DFT results

monoclinic Hf5CP3N [#8] by LAK (remark: doubtful: it includes the strain energy of another functional's geometry) => alloy formation enthalpy from the I4/m parent compounds Hf5CN4 and Hf5CP4 122.9 meV/atom